compound & symmetry & case & method & remark & result \\
\hline
BaKSb(11$\bar{2}$0) & P6$_3$/mmc, No. 194 & 8.9 Å thick & PET-OMAD-S (machine-learned potential) & - & E$_{surf}$ 0.39 J m⁻² \\
rock-salt SnTe & - & Pt on the Sn site, 1-in-16 replacement & hybrid DFT (HSE06) & doubtful: it includes the strain energy of another functional's geometry & ΔE$_{sub}$ 1.28 eV \\
PdCr$_2$Te$_6$ & - & neutral vacancy on the Cr sublattice in a sheet, cell size N$_{atoms}$ = 36 & HISS & doubtful: this k-mesh is coarse for a metal & workfunction 5.48 eV \\
Al2B5N7 & C2 & Pb substituting for Al, 1 in 6 & DFT-PBEsol & - & total spin moment per cell 0.980 μB; maximum local spin moment 0.151 μB \\
WCaO$_4$ & P2/c, No. 13 & Mg on the Ca site, 1-in-4 replacement & r²SCAN+D3(BJ)-ATM & - & calculated widest band gap in the vicinity of the Fermi level 3.932 eV; calculated HOMO-LUMO gap 3.932 eV \\
Sn$_2$AgLa$_2$(100) & P4/mbm, No. 127 & 11.4 Å thick & PET-OMat-S (machine-learned potential) & - & E$_{surf}$ 0.82 J m⁻² \\
ZnCd$_5$Se$_3$Te$_3$ & P3m1, No. 156 & Bi on the Te site (site 2 of 3), 1-in-9 replacement & DFT (r2SCAN) & - & ΔE$_{sub}$ 2.18 eV \\
Sn$_3$HfS$_3$Se$_5$ & P3m1, No. 156 & neutral Se antisite on the Sn site (site 3 of 3), 36-atom cell, chemical potentials of the pure elements & r²SCAN+D3(BJ) & doubtful: it includes the strain energy of another functional's geometry & formation energy 2.25 eV \\